DFT results

We ran ωB97X-D3(BJ) on the gas-phase protolysis of cyclopentadienylindium(I) with CH<sub>3</sub>SH to In(CH<sub>3</sub>S) + CpH and found that its singlet TS entropy relative to isolated reactants (T = 298 K, p = 1 bar) is -142.6 J/(mol K) and its ZPVE term in the enthalpy barrier for the singlet channel with respect to infinitely separated reactants is -6.8 kJ mol⁻¹. We ran ωB97X-D3(BJ) on the gas-phase ligand exchange Rh(acac)(cod) + SiH(CH3)3 → RhH(cod) + Si(CH3)3(OC(CH3)(CHC(CH3)(O))) (acac: acetylacetonate, cod: 1,5-cyclooctadiene) and found that its singlet TS entropy relative to isolated reactants (T = 298 K, p = 1 bar) is -179.7 J/(mol K) and its ZPVE term in the enthalpy barrier for the singlet channel with respect to infinitely separated reactants is 3.4 kJ mol⁻¹. We ran ωB97X-D3(BJ) on gas-phase ligand exchange between Si(CH<sub>3</sub>)(OCH<sub>3</sub>)<sub>3</sub> and Al(CH<sub>3</sub>)<sub>3</sub> to form Si(CH<sub>3</sub>)<sub>2</sub>(OCH<sub>3</sub>)<sub>2</sub> and Al(CH<sub>3</sub>O)(CH<sub>3</sub>)<sub>2</sub> and found that its singlet TS entropy relative to isolated reactants (T = 298 K, p = 1 bar) is -229.6 J/(mol K) and its ZPVE term in the enthalpy barrier for the singlet channel with respect to infinitely separated reactants is 11.7 kJ mol⁻¹. When gas-phase ligand exchange between TiHBr<sub>3</sub> and SiH<sub>4</sub> to form TiH<sub>2</sub>Br<sub>2</sub> and SiH<sub>3</sub>Br is calculated with ωB97X-D3(BJ), the singlet TS entropy relative to isolated reactants (T = 298 K, p = 1 bar) is -134.9 J/(mol K) and the ZPVE term in the enthalpy barrier for the singlet channel with respect to infinitely separated reactants is 6.1 kJ mol⁻¹. When the gas-phase formation of Ir(CH<sub>3</sub>S)F<sub>5</sub> and HF from IrF<sub>6</sub> and CH<sub>3</sub>SH by protonolysis is calculated with ωB97X-D3(BJ), the activation entropy at 298 K and 1 bar relative to the separated reactants on the doublet surface is -151.9 J/(mol K) and the ΔZPE‡ (doublet, relative to separated reactants) is -3.0 kJ mol⁻¹.